Crystal  Method  Remark  Result
gas-phase reaction HCOOH → CO2 + H2  rev-vdW-DF2//PBE0-D3(BJ)  the same calculation in ωB97M-V missed its lab check on main-group barriers  single-step activation enthalpy at 298 K 248.5 kJ/mol
the gas-phase reaction Zn(OiPr)2 + H2O → Zn(OH)(OiPr) + iPrOH  ωB97M(2)//PBE0-D3(BJ)  not checked against measurements; the saddle lies below the separated products; the reactants first form a complex; the barrier from the reactants' complex may be much higher  apparent enthalpy barrier of the single step at 298 K, relative to infinitely separated reactants -19.5 kJ/mol